Calculated properties

SrMnO4 (space group I41/a, no. 88) by derived from r2SCAN and from the RPA on formation and cohesion (on r2SCAN's orbitals) => random-phase approximation energy of formation relative to the DFT value 0.11 eV/atom
CuZn2O3 (space group Imm2, no. 44) by r²SCAN => density 6.62 g/cm^3, E_hull (compound itself excluded from the hull) 143 meV per atom, E_coh 3.76 eV/atom